Simulation summary

a-Al2O3 (7.2 OH/nm²), reaction [C2H3O2]* + Mo(cht)(CO)3 → [C2H3O2]Mo(cht)(CO)2* + CO (Mo(cht)(CO)3 = tricarbonyl(cycloheptatriene)molybdenum) at a full inhibitor layer of acetic acid (bound by AcOH + OH* → C2H3O2* + H2O; 5.4 per nm²), less one molecule per cell,, 1.11 nm² periodic slab, gas held at 10 Pa / transition-state theory on rev-vdW-DF2//r²SCAN+rVV10 (remark: not checked against measurements; one patch of a glass that a learned potential made; the reference layer relaxed to a lower form; the slab has a lower form; with estimated vibrations) / −kB d ln k_des/d(1/T) of the gaseous product at 250 °C 0.15 eV / log10 k in s⁻¹ for the product desorption step at 250 °C 12.9
a-WO3 with 4.1 OH/nm² (W native oxide model), reaction O-H* + HfCl4 → O-HfCl3* + HCl at a full inhibitor layer of bis(dimethylamino)dimethylsilane (bound by SiMe2(NMe2)2 + 2 H* → SiC4H13N* + C2H7N; 2.0 per nm²), less one molecule per cell,, 1.46 nm² periodic slab, gas held at 10 Pa / transition-state theory on r²SCAN+rVV10 (remark: not checked against measurements; one patch of a glass that a learned potential made; with estimated vibrations) / −kB d ln k_des/d(1/T) of the gaseous product at 250 °C 0.38 eV / log₁₀ of the Arrhenius prefactor for desorption of the gaseous reaction product, in s⁻¹, at 250 °C 15.9 / log10 k in s⁻¹ for the product desorption step at 250 °C 12.2
a-SiO2 (4.1 OH/nm²), reaction [C2H2N3]* + Hf(NMe2)4 → NMe2* + [C2H2N3]Hf(NMe2)3 (Hf(NMe2)4 = tetrakis(dimethylamido)hafnium) at a full inhibitor layer of 1,2,4-triazole (bound by triazole + OH* → C2H2N3* + H2O; 3.4 per nm²), 1.45 nm² periodic slab, gas held at 10 Pa / transition-state theory on HSE06-D3(BJ)//r²SCAN+rVV10 (remark: not checked against measurements; one patch of a glass that a learned potential made; the slab has a lower form; with estimated vibrations) / −kB d ln k_des/d(1/T) of the gaseous product at 250 °C 0.94 eV / log10 k in s⁻¹ for the product desorption step at 250 °C 11.3
a-TiO2 (4.1 OH/nm²), reaction O-H* + HfCp(NMe2)3 → O-Hf(C5H5)(NMe2)2* + HNMe2 (HfCp(NMe2)3 = (cyclopentadienyl)tris(dimethylamido)hafnium), 1.46 nm² periodic slab, gas held at 10 Pa / transition-state theory on rev-vdW-DF2//r²SCAN+rVV10 (remark: not checked against measurements; an upper limit; one patch of a glass that a learned potential made) / −kB d ln k_des/d(1/T) of the gaseous product at 250 °C 1.20 eV / log10 k in s⁻¹ for the product desorption step at 250 °C 6.8
bare W(110) slab, reaction [C4H3N]H* + Hf(NMe2)4 → [C4H3N]Hf(NMe2)3* + HNMe2 (Hf(NMe2)4 = tetrakis(dimethylamido)hafnium) at a full inhibitor layer of pyrrole (bound by pyrrole → C4H4N* + ½ H2; 4.7 per nm²), 1.48 nm² periodic slab, gas held at 10 Pa / transition-state theory on optB88-vdW//r²SCAN+rVV10 (remark: not checked against measurements; with estimated vibrations) / −kB d ln k_des/d(1/T) of the gaseous product at 250 °C 0.72 eV / log10 k in s⁻¹ for the product desorption step at 250 °C 11.2
hydroxylated monoclinic ZrO2(-111), with 4.5 bridging OH per nm², reaction O-H* + HfCl4 → O-HfCl3* + HCl at a full inhibitor layer of trimethoxy(propyl)silane (bound by Si(nPr)(OMe)3 + H* → SiC5H13O2* + CH4O; 2.3 per nm²), less one molecule per cell,, 1.33 nm² cell, gas at 10 Pa / transition-state theory on rev-vdW-DF2//r²SCAN+rVV10 (remark: not checked against measurements; with estimated vibrations) / −kB d ln k_des/d(1/T) of the gaseous product at 250 °C 0.35 eV / log10 k in s⁻¹ for the product desorption step at 250 °C 11.8
clean TiN(100), reaction CHO2* → H* + CO2 at a full inhibitor layer of HCOOH (bound by HCOOH → CHO2* + ½ H2; 5.6 per nm²), supercell area of 1.78 nm² / transition-state theory on rev-vdW-DF2//r²SCAN+rVV10 (remark: r2SCAN+rVV10 missed its lab check on layers' densities and losses) / −kB d ln k_des/d(1/T) of the gaseous product at 250 °C 0.56 eV / log10 k in s⁻¹ for the product desorption step at 250 °C 9.9
a-HfO2 (6.7 OH/nm²), reaction OH* + iPrOH → OiPr* + H2O (iPrOH = isopropanol), 1.19 nm² periodic slab, gas held at 10 Pa / transition-state theory on r²SCAN+rVV10 (remark: not checked against measurements; one patch of a glass that a learned potential made) / −kB d ln k_des/d(1/T) of the gaseous product at 250 °C 0.89 eV / log₁₀ of the Arrhenius prefactor for desorption of the gaseous reaction product, in s⁻¹, at 250 °C 16.1 / log10 k in s⁻¹ for the product desorption step at 250 °C 7.5
β-Si3N4(0001) with 6.0 OH/nm² and 6.0 NH/nm², reaction O-H* + Ru(EtCp)(dmpd) → O-Ru(EtCp)* + Hdmpd (Ru(EtCp)(dmpd) = (2,4-dimethylpentadienyl)(ethylcyclopentadienyl)ruthenium), 1.50 nm² periodic slab, gas held at 10 Pa / transition-state theory on rev-vdW-DF2//r²SCAN+rVV10 (remark: not checked against measurements; the slab has a lower form) / −kB d ln k_des/d(1/T) of the gaseous product at 250 °C 1.35 eV / log10 k in s⁻¹ for the product desorption step at 250 °C 7.9
bare Ru(0001) slab, reaction [C4H7O]* + Ru(tmm)(CO)3 → [C4H7O]Ru(tmm)(CO)2* + CO (Ru(tmm)(CO)3 = tricarbonyl(trimethylenemethane)ruthenium) at a full inhibitor layer of butanal (bound by butanal → C4H7O* + ½ H2; 3.8 per nm²), less one molecule per cell,, 1.57 nm² periodic slab, gas held at 10 Pa / transition-state theory on rev-vdW-DF2//r²SCAN+rVV10 (remark: not checked against measurements; the separated products may be too high; with estimated vibrations) / −kB d ln k_des/d(1/T) of the gaseous product at 250 °C 1.01 eV / log10 k in s⁻¹ for the product desorption step at 250 °C 4.9
bare Mo(110) slab, reaction C6H5* + H2 → C6H6 + H* at a full inhibitor layer of benzenethiol (bound by PhSH → C6H5* + S* + ½ H2; 2.0 per nm²), 1.54 nm² periodic slab, gas held at 10 Pa / transition-state theory on r²SCAN+rVV10 (remark: this method missed its lab check on layers' densities and losses) / −kB d ln k_des/d(1/T) of the gaseous product at 250 °C 2.46 eV / log₁₀ of the Arrhenius prefactor for desorption of the gaseous reaction product, in s⁻¹, at 250 °C 17.4 / log10 k in s⁻¹ for the product desorption step at 250 °C -6.3
bare Cu(111) slab, reaction C4H10N* + H2 → BuNH2 + H* at a full inhibitor layer of butylamine (bound by BuNH2 → C4H10N* + ½ H2; 6.1 per nm²), 1.48 nm² periodic slab, gas held at 10 Pa / transition-state theory on rev-vdW-DF2//r²SCAN+rVV10 (remark: r2SCAN+rVV10 missed its lab check on layers' densities and losses; with estimated vibrations) / −kB d ln k_des/d(1/T) of the gaseous product at 250 °C 0.68 eV / log10 k in s⁻¹ for the product desorption step at 250 °C 11.8